| formula | symmetry | case | theory | remark | result |
|---|---|---|---|---|---|
| Zr4Ta4Si3Ge | No. 107 | - | PBEsol | - | volume per atom 17.9 A^3/atom |
| Sr4AuGa | No. 123 | - | HSE06 | without LO-TO splitting | highest-frequency Γ mode without LO–TO splitting 114 cm-1 |
| Al8P7As | P3m1 | - | r2SCAN | - | mh* (harmonic average over directions) 0.435 m_e |
| ScAlN2 | No. 115 | under 4 GPa pressure | MS0 | - | theoretical bandgap 2.48 eV |